NaH₂Cl [Cmcm, No. 63]
functional: r2SCAN+rVV10
nearest neighbours (H–H): 0.75 Å
nearest neighbours (Na–H): 2.58 Å
nearest neighbours (Na–Cl): 2.68 Å

Hf₆C₄As [Cmcm, No. 63]
functional: r²SCAN
volume: 14 Å³ per atom

Er₂O₂Se (erbium oxyselenide) [P3̄m1, No. 164], (0001) face, terminated by O over Er
functional: r²SCAN
remark: 4f levels left out
tensile surface stress averaged over directions: 4.6 N/m

Bi₂TeS₂ [R3m, No. 160]
functional: r2SCAN+rVV10
calculated layer band gap: 1.35 eV
calculated layer least direct gap: 1.49 eV